- H3Na2Rb (Immm, #71), +1.5% uniaxial strain parallel to [001]: HSE06 longest Na–neighbour distance in the first coordination sphere 2.380 Å, mean transverse strain ε_trans -0.309 %
- Al2INaS3 (Cm, #8), biaxially strained by -2.25% in the (001) plane: r2SCAN longest Na–neighbour distance in the first coordination sphere 2.791 Å, lattice strain Δd/d0 of the (001) planes 1.515 %
- BiNa2Te4Y (P2/m, #10), biaxially strained by -2% in the (100) plane: r2SCAN longest Na–neighbour distance in the first coordination sphere 3.245 Å, lattice strain Δd/d0 of the (100) planes 1.550 %
- Li2NaRh3Sn3Zr3 (Imm2, #44), under 3 GPa: HSE06 longest Na–neighbour distance in the first coordination sphere 2.828 Å, ΔV/V0 -2.125 %